We ran DFT-PBEsol on a neutral vacant Ga site (site 3 of 5) in Ga5As4Sb [Cm] (relative to the pure elements, supercell of 30 atoms) and found that its energy of formation is 1.39 eV. When a neutral vacant Zn site in Sc2ZnAl [Fm-3m] (relative to the pure elements, supercell of 32 atoms) is calculated with PET-MAD-S 1.6 (machine-learned potential), the energy of formation is 1.57 eV. We ran MACE-MPA-0+D3(BJ) (machine-learned potential) on a neutral B-on-As antisite in wurtzite BAs [P63mc] (36-atom cell, As-rich) and found that its energy of formation is 1.93 eV. When a neutral S-on-Te antisite defect in Zr2S2SeTe [P3m1] (relative to the pure elements, supercell of 24 atoms) is calculated with PBE+D3(BJ), the energy of formation is -1.19 eV. When a neutral B-on-P antisite defect in InB2P2As [I-4m2] (relative to the pure elements, supercell of 30 atoms) is calculated with DFT-PBEsol, the energy of formation is 0.69 eV. When neutral H in an interstitial position in AlBN2 [Pmc21] (relative to the pure elements, supercell of 64 atoms) is calculated with DFT-PBEsol, the energy of formation is 3.11 eV. We ran SevenNet-0 (machine-learned potential) on a neutral C-on-Si antisite defect in 3C-SiC [F-43m] (Si-rich limit, 54-atom supercell) and found that its energy of formation is 4.35 eV. When a neutral Ag-on-S antisite defect in AgInSTe [R3m] (relative to the pure elements, supercell of 28 atoms) is calculated with DFT-PBEsol, the energy of formation is 1.57 eV. When a neutral vacant N site (site 1 of 3) in In2Ga3N5 [C2] (relative to the pure elements, supercell of 30 atoms) is calculated with DFT-PBEsol, the energy of formation is 2.88 eV. We ran DFT-PBE on a neutral vacant N site in Zr2CN [P4/mmm] (relative to the pure elements, supercell of 32 atoms) (remark: doubtful: it includes the strain energy of another functional's geometry) and found that its energy of formation is 3.50 eV. When a neutral native S interstitial in orthorhombic InS (In-rich limit, 32-atom supercell) is calculated with PET-MAD-S 1.6 (machine-learned potential) (remark: doubtful: it relaxed to a cell whose proportions differ from the given one's by over 8%), the energy of formation is 2.41 eV. When a neutral vacant O site (next to 1 Al and 2 Si) in Ga2Al2SiO8 [C2/m] (relative to the pure elements, supercell of 39 atoms) is calculated with DFT-PBEsol, the energy of formation is 6.01 eV. When a neutral In-on-Al antisite defect in Al3InP4 [P-43m] (relative to the pure elements, supercell of 32 atoms) is calculated with PBE+D3(BJ) (remark: doubtful: it includes the strain energy of another functional's geometry), the energy of formation is 0.84 eV. When a neutral Se interstitial in ZrTiS2Se2 [P3m1] (under -3% of biaxial strain in the (0001) plane, 24-atom cell, from the pure elements) is calculated with PBE+D3(BJ), the energy of formation is 2.34 eV. When a neutral vacant Si site (site 2 of 2) in TiSiC2 [P3m1] (biaxial ε∥ = -1.5%, (0001) plane in the ordered lattice's basis, cell size 32 atoms, μi at pure-element values) is calculated with SevenNet-0 (machine-learned potential) (remark: doubtful: the cell, or its vacuum, may be too small for this result), the energy of formation is 6.62 eV. When a neutral vacant Mo site in TaW2Mo2N5 [P-6m2] (relative to the pure elements, supercell of 40 atoms) is calculated with PET-MAD-S 1.6 (machine-learned potential), the energy of formation is -1.13 eV.